According to r²SCAN and HSE06, BaCu(SeO3)2 (space group C2/c) has a low-frequency dielectric constant of 7.5. According to r²SCAN and HSE06, Ba3Cu2Al2F16 (space group P2_1) has a low-frequency dielectric constant of 9.0. At the PBEsol+U level, Ba3IrO6 (space group C2/m) shows a low-frequency dielectric constant of 22.5. At the r²SCAN and HSE06 level, Ca2FeN2 (space group C2/m) shows a low-frequency dielectric constant of 15.4. At the DFT-r2SCAN level, α-distrontium divanadate shows a low-frequency dielectric constant of 10.5. According to r²SCAN and r²SCAN+rVV10, AgAlSnSe4 (space group I-4) has a low-frequency dielectric constant of 9.7. According to DFT-r2SCAN, Ba4OF6 (space group P42/nmc) has a low-frequency dielectric constant of 8.1. At the DFT-r2SCAN level, CaCO3 (space group P-1) shows a low-frequency dielectric constant of 7.7. As measured, CaCO3 (calcite, R-3c) has a static permittivity of 8 (typical rounded value, at MHz to GHz). At the r²SCAN+U and HSE06 level, II-Ni4Nb2O9 shows a low-frequency dielectric constant of 14.6. According to r²SCAN and r²SCAN+rVV10, SrBi2Ta2O9 (space group Cmc21) has a low-frequency dielectric constant of 34.3. As measured, it has a static permittivity of 180 (orthorhombic, ceramic, 298 K, approximate). According to DFT-r2SCAN, BaNd2PtO5 (space group P4/mbm) has a low-frequency dielectric constant of 24.0. According to DFT-r2SCAN, AlVO4 (aluminium orthovanadate) (space group C2/m) has a low-frequency dielectric constant of 19.6. At the r²SCAN and HSE06 level, Mg2InIrO6 (space group R3) shows a low-frequency dielectric constant of 13.9. According to DFT-r2SCAN, Sn2O(SO4) (space group P-421c) has a low-frequency dielectric constant of 16.7. According to DFT-r2SCAN, Cd(OH)2 (cadmium dihydroxide) (space group Cm) has a low-frequency dielectric constant of 7.5. At the DFT-r2SCAN level, Ca4GeS5 (space group I4) shows a low-frequency dielectric constant of 41.6. At the DFT-r2SCAN level, CaAlAsO (space group P63mc) shows a low-frequency dielectric constant of 11.6. At the r²SCAN+U and HSE06 level, La3CoO6 (space group Cmc2_1) shows a low-frequency dielectric constant of 17.9. According to r²SCAN and r²SCAN+rVV10, Rb2LiVS4 (space group Fddd) has a low-frequency dielectric constant of 6.5. At the r²SCAN+U and HSE06 level, Mg2Mn2Ta2O9 (space group P-3c1) shows a low-frequency dielectric constant of 13.9. At the DFT-r2SCAN level, ZnGa2SeS3 (space group P1) shows a low-frequency dielectric constant of 8.9. According to r²SCAN+U and HSE06, FeV2O4 (space group I41/a) has a low-frequency dielectric constant of 17.7. According to r²SCAN+U and HSE06, Ba4Mn3O10 (space group Cmce) has a low-frequency dielectric constant of 19.2. According to DFT-r2SCAN, Ca4GeN4 (space group P-1) has a low-frequency dielectric constant of 16.1.